Calculated properties

LaRuSi3 (I4mm, no. 107) by PET-OMat-S (machine-learned potential) => energy of formation -0.70 eV per atom
MgInAlO4 (Imma, no. 74) by hybrid DFT (HSE06) => theoretical band gap 4.36 eV
Ti2MoWGe4Si4 (C222, no. 21) by DFT (r2SCAN) => volume 14.6 Å³ per atom
AgTlI2 (I4/mcm, no. 140), at 3 GPa by DFT (r2SCAN) (remark: without LO-TO splitting) => top optical phonon 143 cm⁻¹
NbMoVCrC2 (P4mm, no. 99) by DFT (r2SCAN) => theoretical band gap 0.00 eV
Al2PAs (Pmc21, no. 26), at 6 GPa by DFT (r2SCAN) => volume 20.3 Å³ per atom
MgInBr2Cl (P4/mmm, no. 123), +3% uniaxial strain along [110] by LAK => volume 28.9 Å³ per atom
BaPb3SbSe2Br (Immm) by DFT (r2SCAN) (remark: doubtful: the gap is so narrow that the bands may be inverted) => hole mass (harmonic mean over directions) 0.169 m_e